First-principles data

Calculations on an S atom (in C2H5S; bonded to C, and to Zn of the surface; accepting 2 H bonds from O) of reacted EtSH (split into C2H5S (on Zn) and H2O (with OH from the slab, with no bond to the surface)) on hydroxylated wurtzite ZnO(10-10) bearing terminal OH, bridging OH and H2O at 3.0, 3.0 and 3.0 per nm² respectively (coverage 0.75 per nm²) with HSE06 ΔSCF on r²SCAN+rVV10 geometries (remark: its lab check passed, but had no case like this; other products may be lower) yield an EB(S 2p3/2) (adsorbate-free surface E_vac = 0, calibrated to one experimental line) of 166.23 eV.

Calculations on an S atom (bonded to 2 C, and to Ta of the surface) of intact adsorbed thiophene on bare, distorted (100) surface of cubic TaN (coverage 0.65 per nm²) with r²SCAN ΔSCF on r²SCAN+rVV10 geometries (remark: its lab check passed, but had no case like this; the thin slab distorts; the surface is metastable, as it has a lower form; the slab is probably too thin, so it may be 0.4 eV off) yield a binding energy of the S 2p3/2 photoemission line (zero at the Fermi level, calibrated using one measured line) of 163.40 eV.

Calculations on an S atom (bonded to H and C, and to Ni of the surface) of intact adsorbed BuSH on clean NiSi(010) (Pnma setting, b the shortest axis) (coverage 0.89 per nm²) with RPBE ΔSCF on r²SCAN+rVV10 geometries (remark: its lab check passed, but had no case like this; the thin slab distorts; the surface is metastable, as it has a lower form; at best metastable, as a reacted form is lower) yield a binding energy of the S 2p3/2 photoemission line (zero at the Fermi level, calibrated using one measured line) of 163.67 eV.

Calculations on a surface S atom (bonded to Zn, and to Si of the adsorbate; accepting 2 H bonds from S; 0.2 Å below the adsorbate-free surface's top heavy atom) beside the adsorbed product of the step S-H* + Si2Cl6 → S-Si(SiCl3)Cl2* + HCl (SiCl3 = trichlorosilyl) on cubic (zinc-blende) ZnS(110) with a 1:1 H2S:top-layer Zn ratio, one third of the H2S split to SH + H (coverage 0.82 per nm²) with PBEsol ΔSCF on r²SCAN+rVV10 geometries (remark: its lab check passed, but had no case like this; the surface is metastable, as it has a lower form; the product may have lower forms) yield an EB(S 2p3/2) (adsorbate-free surface E_vac = 0, calibrated to one experimental line) of 166.62 eV and a S 2p3/2 binding energy shift relative to the substrate peak of 0.15 eV.

With RPBE ΔSCF on r²SCAN+rVV10 geometries, we obtain for an S atom (bonded to 2 Si and Ti of the surface) of reacted SOCl2 (split into S (on Si and Ti), O (on Si and Ti) and 2 × Cl (on Ti)) on clean C54-TiSi2(001) (coverage 0.64 per nm²) (remark: its lab check passed, but had no case like this; the thin slab distorts; the surface is metastable, as it has a lower form; other products may be lower) a binding energy of the S 2p3/2 photoemission line (zero at the Fermi level, calibrated using one measured line) of 162.15 eV.

Calculations on an added S atom (bonded to 3 O at 1.47 to 1.59 Å; 0.9 Å into the amorphous Al2O3 from the interface) at an O vacancy with added S (charge +6; 0.9 Å into the amorphous Al2O3 from the interface) in a stack of a-Al2O3-coated a-InGaZn4O7 with r²SCAN ΔSCF on HSE06 geometries (remark: atoms' shifts narrowly missed their lab check; one small model of the interface; includes a wider rearrangement of the stack; an unsure alignment; atoms move off their sites; the passivant doesn't stay bonded at the defect) yield a core-level S 2p3/2 binding energy (on a scale that puts the mean O 1s line of the amorphous Al2O3 at 531 eV, calibrated to one measured line of each element) of 169.04 eV.